| compound | symmetry | method | 400–700 nm absorption cross section per volume of a sphere in water in the small-particle limit [μm²/μm³] | 700–1350 nm absorption cross section per volume of a sphere in water in the small-particle limit [μm²/μm³] |
|---|---|---|---|---|
| Sc8RhGa3 | P63mc | DFT-r2SCAN | 17 | 4.3 |
| YZrBi | P4/nmm | r2SCAN+rVV10 | 14 | 7.0 |
| IrCuGa | P-6m2 | DFT-r2SCAN | 21 | 6.2 |
| tetragonal La2Ag2Sn | P4/mbm | DFT-r2SCAN | 19 | 6.2 |
| tetragonal Hf3Ir5B2 | P4/mbm | DFT-r2SCAN | 11 | 2.4 |
| monoclinic LaGaGe | Cc | DFT-r2SCAN | 14 | 5.5 |
| rock-salt praseodymium monoarsenide | - | r2SCAN+rVV10 | 12 | 5.7 |
| orthorhombic Zr3RhO | Cmcm | DFT-r2SCAN | 17 | 4.7 |
| tetragonal IrPtZn2 | P4/mmm | DFT-r2SCAN | 19 | 5.3 |
| monoclinic Pt2Ag5Au4 | P2/m | DFT-r2SCAN | 22 | 4.4 |
| tetragonal La2Rh4InGa3 | P-4m2 | DFT-r2SCAN | 17 | 5.2 |
| LuNiGe2 | Cmcm | DFT-r2SCAN | 15 | 6.7 |
| tetragonal Ni5ZnGa4 | P4/mmm | DFT-r2SCAN | 24 | 8.3 |
| orthorhombic La2MgIr2Al | Ibam | DFT-r2SCAN | 15 | 4.8 |
| tetragonal Ba2Pd4Sn3Sb | P-4m2 | DFT-r2SCAN | 30 | 5.0 |
| monoclinic Ba2Pd6ZnGe | C2/m | DFT-r2SCAN | 17 | 5.7 |